Computed values

When HfNBr (Pmmn) is calculated with r²SCAN, the shear modulus is 25 GPa and the Young's modulus is 59 GPa.

We ran r²SCAN on Ga1 O6 Sc1 Si1 Sr1 (P2₁/c, #14) and found that its shear modulus is 65 GPa and its Young's modulus is 165 GPa.

When Mn1 O6 Ta3 (P6₃22, #182) is calculated with r²SCAN, the shear modulus is 79 GPa and the Young's modulus is 200 GPa.

When κ-Co₃AlC (Pm-3m, #221) is calculated with r²SCAN, the shear modulus is 122 GPa and the Young's modulus is 311 GPa.

We ran r²SCAN on O4 Tl3 V1 (P6₃, #173) and found that its shear modulus is 8 GPa and its Young's modulus is 18 GPa.

When Al9 Li1 Mg2 Sb8 Te4 (I222, #23) is calculated with r2SCAN+rVV10, the shear modulus is 24 GPa and the Young's modulus is 61 GPa.

We ran r²SCAN on Th2Co2In (P4/mbm) and found that its shear modulus is 33 GPa and its Young's modulus is 90 GPa.

We ran PBEsol on B3 Co1 V1 (Cmcm, #63) and found that its shear modulus is 220 GPa and its Young's modulus is 533 GPa.